{"compound": "beryllium molybdate", "space_group": "P3121, No. 152", "method": "DFT (r2SCAN)", "clamped-ion permittivity ε∞ computed with the r2SCAN functional": 3.06}
{"compound": "wolframite-type indium tantalate", "method": "DFT (r2SCAN)", "clamped-ion permittivity ε∞ computed with the r2SCAN functional": 4.49}